Computed values

1. Sn3GeTe4, 2D sheet: HSE06@PBE (remark: doubtful) ionization potential 4.31 eV